Simulation summary

We ran r2SCAN meta-GGA on a Cl-on-Se substitution (ClSe) in orthorhombic CdZn2SeTe2 (#21) (1 in 4) and found that its cell parameter a is 4.221 angstrom, its cell length b is 7.582 angstrom, its c-axis length is 10.01 angstrom, its average nearest-neighbor distance at the 4-coordinate dopant site is 3.026 angstrom and its relative change in volume per atom is 3.341 %.